First-principles data

r2SCAN+rVV10 gives a neutral Ti vacancy (14-fold site) in Ti6CoGa2 (space group P-62m) (27-atom cell, from the pure elements) an E_form of 3.05 eV. PBEsol gives the (110) surface plane of NbVO4 (space group No. 12) (3.7 Å thick film) a net magnetization of 0.33 Bohr magnetons per atom.